Calculations on a sheet of ZrSn2Se3S3 with GGA-PBE (remark: doubtful: it includes the strain energy of another functional's geometry) yield an alloy formation energy referenced to the corresponding ZrSn2S6 and ZrSn2Se6 sheets of -6.238 meV per atom.
With GGA-PBE, we obtain for a sheet of ZrSn2Se5S (remark: doubtful: it includes the strain energy of another functional's geometry) an alloy formation energy referenced to the corresponding ZrSn2S6 and ZrSn2Se6 sheets of -12.05 meV per atom.
Calculations on a sheet of ZrSn2SeS5 with WC (remark: doubtful: it includes the strain energy of another functional's geometry) yield an alloy formation energy referenced to the corresponding ZrSn2S6 and ZrSn2Se6 sheets of -5.805 meV per atom.